DFT results

- orthorhombic TaWMo₄ (Cmmm): EAM (force field) K_0 268 GPa
- Ta3Cr8Ga (P3m1), Fe substituting for Cr (site 2 of 4), 1 in 24: revTPSS density of states within about 0.4 eV of the Fermi energy 0.823 states/eV per atom